[r²SCAN] Ca6Al2NF (space group Fm-3m, #225): total magnetic moment per atom = 0.06 μ_B/atom
[r²SCAN] LiLaZn2Ge2 (space group P-3m1, #164): mean imaginary part of the interband dielectric function from 800 to 2500 nm = 21